Calculated properties

tetragonal In₂RhV₅ [P4̄m2, #115], under +1.5% shear between [100] and [001]; DFT-r2SCAN; density of states within about 0.2 eV of the Fermi energy: 0.624 states/eV per atom; strain energy per atom: 0.418 meV per atom; σ_shear: 0.614 GPa
tetragonal ZnAu₃Y₄ [P4/mmm, #123]; DFT-PBEsol; K0: 87 GPa
TiPt2Al [P4/mmm], -2% biaxial strain in the (001) plane; PBEsol+DMFT; maximum dynamically screened moment of a d shell in the paramagnetic state: 0.260 μ_B; largest unscreened (instantaneous) d-shell local moment: 1.630 μ_B; m*/m_band: 1.199
orthorhombic SiGe₁₀C₃ [Imm2, #44]; PET-MAD-S 1.6 (machine-learned potential); lowest optical phonon frequency at Γ (imaginary shown as negative): -592.1 cm^-1
hexagonal NiRu₉ [P6̄m2, #187]; DFT-r2SCAN; density of states within about 0.2 eV of the Fermi energy: 0.872 states/eV per atom
hexagonal MgMoTiC [P6₃mc, #186]; DFT-PBEsol; formation energy: -0.3 eV/atom
tetragonal AgAu₄ [I4/m, #87]; EAM (force field) (remark: without LO-TO splitting); highest Γ-point phonon frequency: 142 cm^-1
MnFeSn [Pnma]; vdW-DF-cx; magnetization M: 1.6 μ_B/atom
orthorhombic InBa₂P₂ [Cmc2₁, #36], (001) biaxial strain, ε = +1%; DFT-r2SCAN (remark: doubtful); density of states within about 0.2 eV of the Fermi energy: 0.286 states/eV per atom
SnBr2 [Pnma]; DFT-r2SCAN; theoretical E_gap: 2.7 eV [experiment: band gap = 3.4 eV]
USb2 [P4/nmm], +1.5% uniaxial strain along [100]; vdW-DF-cx+SOC; magnetization M: 0.0 μ_B/atom
CoPt6In [P4/mmm]; MACE-MPA-0 (machine-learned potential) (remark: not the ground state); K0: 211 GPa
hexagonal NaKRbAs [P6₃mc, #186], at the lattice parameters of RbKNaSb; DFT-PBEsol; G_Hill: 4.96 GPa; Young's modulus (Voigt–Reuss–Hill average): 12.30 GPa; elastic stiffness constant C11: 16.26 GPa; elastic stiffness constant C12: 6.61 GPa; elastic stiffness constant C13: 5.34 GPa; elastic stiffness constant C33: 8.29 GPa
Mg4Zn2S3Te3 [P3m1], at 3 GPa; DFT-PBEsol; electron effective mass: 0.21 m0
rhombohedral In₃ScS₆ [R3̄, #148], (101̄0) biaxial strain, ε = -0.5%; DFT-PBEsol; mean atomic volume: 21 Å^3/atom
trigonal ZrSn₂Se₅Te [P3m1, #156]; r²SCAN+rVV10; formation energy: -0.7 eV/atom